First-principles data

At the r²SCAN level, hafnium silicon selenide(001) (space group P4/nmm) shows a surface energy per unit area of 0.08 J/m^2.